Compound, Space group, System, Theory, Remark, Result, measured
orthorhombic As, -, "two-dimensional crystal, 2-layer", r2SCAN+rVV10, -, electron affinity 4.05 eV, -
Al3As2P, Cmc2_1, -, DFT (r2SCAN), doubtful: it includes the strain energy of another functional's geometry, formation energy -0.67 eV per atom, -
rock-salt BaO, Fm-3m, "(001) surface, 11.0 Å film", HSE06@PBE, -, calculated band gap 3.31 eV, "bulk BaO (rocksalt, Fm-3m): band gap 4.0 eV"
(0 0 1)-oriented face-centered cubic Ru surface, -, 5.6-Å-thick slab, PBE+SOC, -, calculated band gap 0.00 eV, "bulk Ru (hexagonal, P63/mmc): band gap 0 eV (a metal, no gap)"
(0 1 0)-oriented SiGe surface, Amm2, "13.9 Å slab, dangling bonds saturated with H", DFT (LDA), -, ionization potential 4.52 eV, -
VTa2NbO8, Cmm2, -, CHGNet 0.3.0 (machine-learned potential), -, volume 12.1 Å³ per atom, -
ReSb4, P-1, -, DFT-PBEsol, -, formation energy 0.20 eV per atom, -
Si5C3, Pm, "As-on-Si substitution (As_Si) (site 4 of 5), on 1 of 20 sublattice sites", DFT-PBEsol, -, density of states within about 0.4 eV of the Fermi level 0.180 states/eV per atom, -
(11-20)-oriented InGa4Sb5 surface, R3m, 6.7-Å-thick slab, DFT-PBE, -, mean distance to the nearest neighbour 2.702 Å; distance between the film's outermost nuclei 5.292 Å; shortest distance between two atoms 2.666 Å, -
TaSnSe4, P2/m, "two-dimensional crystal, 2-layer", rev-vdW-DF2, -, work function 5.61 eV, -
LiSbS2, C2/c, "(001) surface, 8.2 Å film", DFT-PBEsol, -, ionization potential 4.47 eV, -
(11-20)-oriented InBP2 surface, R3m, 5.5-Å-thick slab, DFT-PBE, -, surface energy 0.08 J/m², -